| compound | system | functional | remark | thermodynamic threshold (T = 0 K) [eV] |
|---|---|---|---|---|
| Cl atom elimination from BCl₂(NC₄H₈) upon gas-phase electron capture to leave the BCl(NC₄H₈)⁻ anion | ligand: pyrrolidino | ωB97M-V//ωB97X-D3(BJ) | not checked against measurements | 4.67 |
| gas-phase dissociative ionization e⁻ + W(NMe2) → W + NMe2⁺ (rearranged) + 2 e⁻ | - | CCSD(T)//ωB97X-D3(BJ) | not checked against measurements; includes a large, rough spin-orbit shift; a ground state's spin is unsure | 9.30 |
| gas-phase dissociative electron attachment e⁻ + TeCl(OSiMe3) → Te(OSiMe3) + Cl⁻ | - | r2SCAN-D4//ωB97X-D3(BJ) | not checked against measurements | -0.84 |
| ionizing electron–Ni(CO)₃(PH₃) collision in the gas phase that yields the Ni(CO)₃ cation, a neutral PH₃ fragment and 2 free electrons | - | CCSD(T)//ωB97X-D3(BJ) | not checked against measurements; a large triples correction | 9.32 |
| gas-phase dissociative ionization e⁻ + Ti(GeH3)(NMe2)3 → Ti(GeH3)(NMe2)2 + NMe2⁺ (rearranged) + 2 e⁻ | - | ωB97M-V//ωB97X-D3(BJ) | not checked against measurements | 9.21 |
| gas-phase dissociative ionization e⁻ + ScCl2(NHtBu) → ScCl(NHtBu) + Cl⁺ + 2 e⁻ | - | ωB97M-V//ωB97X-D3(BJ) | not checked against measurements | 18.32 |
| gas-phase dissociative electron attachment e⁻ + V(O)Et3 → V(O)Et2⁻ (rearranged) + C2H5 | - | r2SCAN-D4//ωB97X-D3(BJ) | not checked against measurements | 1.19 |
| gas-phase ion-pair formation e⁻ + RuH(iPr-amd)(CO)2 → RuH(CO)2⁻ + iPr-amd⁺ (rearranged) + e⁻ | iPr-amd: N,N'-diisopropylacetamidinato | PBE0-D3(BJ)//ωB97X-D3(BJ) | not checked against measurements | 8.09 |
| the gas-phase dissociative ionization e⁻ + CrO2Et2 → CrO2Et⁺ + C2H5 + 2 e⁻ | - | ωB97M-V//ωB97X-D3(BJ) | not checked against measurements | 10.91 |
| the gas-phase dissociative ionization e⁻ + MgCp(CF3) → MgCp⁺ + CF3 + 2 e⁻ | - | B2GP-PLYP-D3(BJ)//ωB97X-D3(BJ) | not checked against measurements | 9.50 |
| the gas-phase dissociative electron attachment e⁻ + YH(NEtMe)2 → YH(NEtMe) + NEtMe⁻ | - | PBE0-D3(BJ)//ωB97X-D3(BJ) | not checked against measurements | 3.04 |
| dissociative attachment of an electron to an isolated ScCl₃(thf) molecule to give ScCl₂(thf) and an atomic chlorine anion | thf: tetrahydrofuran | ωB97M-V//ωB97X-D3(BJ) | not checked against measurements | 1.63 |
| gas-phase dissociative ionization e⁻ + BCl2(iPr-amd) → BCl2⁺ + iPr-amd + 2 e⁻ | iPr-amd: N,N'-diisopropylacetamidinato | r2SCAN-D4//ωB97X-D3(BJ) | not checked against measurements | 12.47 |
| gas-phase ion-pair formation e⁻ + AsMe2(OSiMe3) → AsMe2⁺ + OSiMe3⁻ + e⁻ | - | r2SCAN-D4//ωB97X-D3(BJ) | not checked against measurements | 8.72 |
| gas-phase dissociative electron attachment e⁻ + Ti(NHtBu)(OMe)3 → Ti(NHtBu)(OMe)2⁻ + OCH3 | - | ωB97M-V//ωB97X-D3(BJ) | not checked against measurements; a ground state's spin is unsure | 3.89 |
| gas-phase dissociative ionization e⁻ + Fe(chd)(CO)3 → Fe(CO)3 + chd⁺ + 2 e⁻ | chd: 1,3-cyclohexadiene | PBE0-D3(BJ)//ωB97X-D3(BJ) | not checked against measurements; the double hybrid and the other functionals disagree | 10.13 |
| gas-phase dissociative ionization e⁻ + Cu(acac)(NMe3) → Cu(NMe3) + acac⁺ (rearranged) + 2 e⁻ | acac: acetylacetonato | B2GP-PLYP-D3(BJ)//ωB97X-D3(BJ) | not checked against measurements | 12.59 |
| gas-phase ion-pair formation e⁻ + CrCp(OH) → Cr(OH)⁺ + Cp⁻ + e⁻ | - | B2GP-PLYP-D3(BJ)//ωB97X-D3(BJ) | not checked against measurements | 9.02 |
| the gas-phase dissociative electron attachment e⁻ + BMe2(NiPr2) → BMe(NiPr2)⁻ + CH3 | - | B2GP-PLYP-D3(BJ)//ωB97X-D3(BJ) | not checked against measurements | 4.33 |
| the gas-phase dissociative electron attachment e⁻ + La(NCO)3 → La(NCO)2 + NCO⁻ | - | PBE0-D3(BJ)//ωB97X-D3(BJ) | not checked against measurements | 1.73 |
| gas-phase dissociative electron attachment e⁻ + CoH(iPr-amd) → CoH + iPr-amd⁻ | iPr-amd: N,N'-diisopropylacetamidinato | PBE0-D3(BJ)//ωB97X-D3(BJ) | not checked against measurements | 1.79 |
| gas-phase dissociative electron attachment e⁻ + TeMe(OtBu) → TeMe⁻ + OtBu | - | B2GP-PLYP-D3(BJ)//ωB97X-D3(BJ) | not checked against measurements | 0.65 |
| gas-phase dissociative ionization e⁻ + BMe2(CH2SiMe3) → BMe2⁺ + CH2SiMe3 + 2 e⁻ | - | PBE0-D3(BJ)//ωB97X-D3(BJ) | not checked against measurements | 10.45 |
| gas-phase dissociative electron attachment e⁻ + AlF₃(py) → AlF₂(py)⁻ + F | py: pyridine | CCSD(T)//ωB97X-D3(BJ) | not checked against measurements; a ground state's spin is unsure | 6.18 |
| gas-phase ion-pair formation e⁻ + CrO2(OH)(OtBu) → CrO(OH)(OtBu)⁺ + O⁻ + e⁻ | - | PBE0-D3(BJ)//ωB97X-D3(BJ) | not checked against measurements; the double hybrid and the other functionals disagree | 11.24 |
| gas-phase dissociative ionization e⁻ + VCl3(OSiMe3) → VCl2(OSiMe3)⁺ + Cl + 2 e⁻ | - | ωB97M-V//ωB97X-D3(BJ) | not checked against measurements | 11.38 |
| gas-phase dissociative electron attachment e⁻ + Hf(OMe)4(PMe3) → Hf(OMe)3(PMe3)⁻ (as loosely held pieces) + OCH3 | - | ωB97M-V//ωB97X-D3(BJ) | not checked against measurements | 4.93 |
| gas-phase dissociative electron attachment e⁻ + ScH(iPr)2 → ScH(iPr)⁻ + iPr | - | CCSD(T)//ωB97X-D3(BJ) | not checked against measurements | 2.08 |
| gas-phase dissociative ionization e⁻ + Ge(NMe2) → Ge + NMe2⁺ (rearranged) + 2 e⁻ | - | ωB97M-V//ωB97X-D3(BJ) | not checked against measurements; an atom's spin-orbit lowering may be too small | 8.89 |
| gas-phase ion-pair formation e⁻ + Fe(chd)(CO)3 → Fe(CO)3⁻ + chd⁺ + e⁻ | chd: 1,3-cyclohexadiene | PBE0-D3(BJ)//ωB97X-D3(BJ) | not checked against measurements; the double hybrid and the other functionals disagree; a ground state's spin is unsure | 8.55 |
| gas-phase dissociative ionization e⁻ + La(OEt)3 → La(OEt)2⁺ + OEt + 2 e⁻ | - | B2GP-PLYP-D3(BJ)//ωB97X-D3(BJ) | not checked against measurements; a structure keeps a stray imaginary mode | 9.35 |
| the gas-phase dissociative ionization e⁻ + RuCpH(CO) → RuCp(CO)⁺ + H + 2 e⁻ | - | CCSD(T)//ωB97X-D3(BJ) | not checked against measurements; some of this molecule's thresholds have a large triples correction | 9.43 |